- InAlPAs in R3m, -1.5% biaxial strain in the (0001) plane: GGA-PBEsol lowest optical phonon at the zone centre (negative if imaginary) 64.19 cm⁻¹
- Co4NbW in No. 216: MACE-MPA-0 (machine-learned potential) lowest optical phonon at the zone centre (negative if imaginary) 55.57 cm⁻¹